Calculated properties

gaseous SnCl2(NHMe2)⁻, doublet, anion of: dichloro(dimethylamine)tin / ωB97X-D3(BJ) / smallest tin–chlorine internuclear separation (central atom to ligand) 2.618 angstrom / maximum Sn–Cl distance (central atom to ligand) 3.022 angstrom / Sn–N separation 2.360 angstrom / θ(Cl–Sn–Cl) 149 deg / smallest chlorine–tin–nitrogen angle 67 deg / largest chlorine–tin–nitrogen bond angle 82 deg
gaseous SnCl3(OEt)⁻, doublet, anion of: trichloro(ethoxo)tin / ωB97X-D3(BJ) / smallest tin–chlorine internuclear separation (central atom to ligand) 2.415 angstrom / maximum Sn–Cl distance (central atom to ligand) 2.512 angstrom / Sn–O separation 1.981 angstrom / smallest Cl–Sn–Cl bond angle 103 deg / largest ∠Cl–Sn–Cl 147 deg / smallest chlorine–tin–oxygen angle 94 deg
gaseous SnCl3(NMe2), name: trichloro(dimethylamido)tin / ωB97X-D3(BJ) / smallest tin–chlorine internuclear separation (central atom to ligand) 2.287 angstrom / maximum Sn–Cl distance (central atom to ligand) 2.302 angstrom / Sn–N separation 1.980 angstrom / smallest Cl–Sn–Cl bond angle 107 deg / largest ∠Cl–Sn–Cl 110 deg / smallest chlorine–tin–nitrogen angle 109 deg